transition-state theory on optB88-vdW//r2SCAN+rVV10 (no better than guessing on published processes) run on bare Mo(110) vs. a-TiO₂ (4.1 OH/nm²), initial uptake of MoF6 with no inhibitor, precursor pressure at the surface 10 Pa (remark: r2SCAN+rVV10 missed its lab check on sticking probabilities; first steps on ideal surfaces, not a film's selectivity; one patch of a glass that a learned potential made; the limits are for a further step that takes 1 s or no time; this approach missed its lab check on selectivity; uptake on Mo(110) may be too high; uptake on TiO2 may be too high) finished: lower limit of log_10[R_uptake(Mo(110))/R_uptake(TiO₂)] at 250 °C = 1.6, lower limit of log_10[R_uptake(Mo(110))/R_uptake(TiO₂)] at 400 °C = 2.1, upper limit of the log10 uptake-rate ratio Mo(110)/TiO₂ at 250 °C = 3.0, upper limit of the log10 uptake-rate ratio Mo(110)/TiO₂ at 400 °C = 3.2